Calculated properties

4H-CSi, B-for-Si substitution (BSi), 4H polytype, charge 0, spin 1/2, on the hexagonal site of Si, about Cs symmetry, nucleus: C with 1 B at 1.65 Å and 3 Si at 1.91 to 1.92 Å, 3.12 Å from the atom with the most spin, mean of 2 alike | r2SCAN on HSE06 geometries | Voronoi atomic spin population ρ 0.040 electrons
diamond cubic Si (space group Fd-3m, #227), substitutional Se atom (SeSi), charge +1, spin 1/2, about Td symmetry, nucleus: Si with 3 Si at 2.34 Å and 1 Se at 2.53 Å, with the most spin, mean of 4 alike | r2SCAN on HSE06 geometries | Voronoi atomic spin population ρ 0.117 electrons